| Compound | Symmetry | Theory | Remark | Magnetic moment per atom [μB/atom] |
|---|---|---|---|---|
| hexagonal FeInO3 | - | HSEsol | - | 0.0 |
| orthorhombic Au6CdIn | Amm2, No. 38 | DFT-r2SCAN | - | 0.0 |
| PbSn3O5 | P21 | DFT-r2SCAN | - | 0.0 |
| Hf9W4Se | P63/mmc | DFT-r2SCAN | - | 0.0 |
| hexagonal Ge3O9Y2 | P63/mcm, No. 193 | DFT-HSE06 | - | 0.0 |
| tetragonal HfSnZn2 | P4/mmm, No. 123 | r2SCAN+rVV10 | - | 0.0 |
| ZrWMo | Imma | DFT-r2SCAN | - | 0.0 |
| Sc7TiB16 | P6/mmm | DFT-r2SCAN | - | 0.0 |
| Ni7FeTa16O48 | C2/m | r2SCAN+U | - | 0.0 |
| 1T-nickel ditelluride | P-3m1, No. 164 | vdW-DF-cx | - | 0.0 |
| tetragonal Cu3RuSc4 | P4/mmm, No. 123 | DFT-r2SCAN | - | 0.0 |
| orthorhombic caesium ruthenate | Pnma, No. 62 | r2SCAN+rVV10 | - | 0.0 |
| monoclinic B3TaTi5 | C2/m, No. 12 | DFT-r2SCAN | - | 0.0 |
| monoclinic thorium titanate | C2/c, No. 15 | DFT-HSE06 | - | 0.0 |
| orthorhombic Na2Se2Zn | Ibam, No. 72 | DFT-HSE06 | - | 0.0 |
| SrCd15Zn8Se16S8 | P1 | HSEsol | - | 0.0 |
| Ba6Cd2In | Fmmm | DFT (LDA) | - | 0.0 |
| tetragonal AlMn2Pd4Sn | P4/mmm, No. 123 | DFT-r2SCAN | the magnetic order is undecided | 0.0 |
| ZnTaO3 | P-1 | DFT-HSE06 | - | 0.0 |
| monoclinic BNi2Zn | C2/m, No. 12 | DFT-r2SCAN | - | 0.0 |
| Zr3Cu3Sn3H2 | P-62m | DFT-r2SCAN | - | 0.0 |
| ZrNi4P2 | P42/mnm | DFT-r2SCAN | - | 0.0 |
| monoclinic CuITe2 | P21/c, No. 14 | r2SCAN+rVV10 | - | 0.0 |
| tetragonal Bi2NaSr | P4/nmm, No. 129 | r2SCAN+rVV10 | - | 0.0 |